Computed values

crystal	functional	remark	result
a-As₀.₄₂Sb₀.₀₆Se₀.₅₂	r2SCAN+rVV10	a learned potential made the glass; this method failed its lab check; its conductivities tend to be low	Allen-Feldman thermal conductivity at 100 K 0.136 W/m·K; Allen-Feldman thermal conductivity at 150 K 0.144 W/m·K; Allen-Feldman thermal conductivity at 200 K 0.148 W/m·K; Allen-Feldman thermal conductivity at 250 K 0.150 W/m·K; Allen-Feldman thermal conductivity at 400 K 0.152 W/m·K; Allen-Feldman thermal conductivity at 500 K 0.152 W/m·K
a-Al₀.₆₈Ti₀.₁₉Ba₀.₁₃O₁.₅₃	r2SCAN with HSE06's shift	a learned potential made the glass	computed optical band gap (Tauc) 4.655 eV; refractive index (633 nm) 1.813
a-Ge₀.₃₁Se₀.₁₉S₀.₅	r2SCAN+rVV10	a learned potential made the glass	mean Born charge of Ge 2.49 e; mean Born charge of S -1.19 e; mean Born charge of Se -0.86 e
a-Si–C (67 at.% Si and 33 at.% C, ρ = 2.376 g/cm³)	r2SCAN+rVV10	a learned potential made the glass; this method failed its lab check; its conductivities tend to be low	Allen-Feldman thermal conductivity at 600 K 0.938 W/m·K
a-Ge₀.₂Se₀.₆₄S₀.₁₆	r2SCAN with HSE06's shift	a learned potential made the glass	refractive index (1550 nm) 2.373
a-SiAlBBaOxNy (Si:Al:B:Ba = 57:23:12:8, O:N = 52:48)	r2SCAN meta-GGA	a learned potential made the glass	total dielectric constant (electronic + ionic) 7.693
a-Ga₀.₂₄Sb₀.₀₉Se₀.₆₇	r2SCAN+rVV10	a learned potential made the glass; its conductivities tend to be high	minimum thermal conductivity κ_min at 300 K from the Cahill model 0.32 W/m·K; Cahill minimum lattice thermal conductivity κ_min at high temperature 0.33 W/m·K; vL 2.57 km s⁻¹; transverse acoustic velocity 1.41 km s⁻¹
a-Si₀.₅₃Ge₀.₃Al₀.₁₇O₁.₉₁₅	r2SCAN with HSE06's shift	a learned potential made the glass	computed optical band gap (Tauc) 5.450 eV; refractive index (633 nm) 1.537